Calculated properties

With ωB97X-D3(BJ), we obtain for the gas-phase ligand exchange TiHF3 + BH3 → TiH2F2 + BH2F a Ti-H distance (new bond in the first product) of 1.68 Å, a Ti-H Mayer bond order (new bond in the first product) of 0.97, a Hirshfeld charge on the Ti in the first product of 0.68 e, a B-F distance (new bond in the second product) of 1.32 Å, a B-F Mayer bond order (new bond in the second product) of 1.21 and a Hirshfeld charge on the B in the second product of 0.26 e.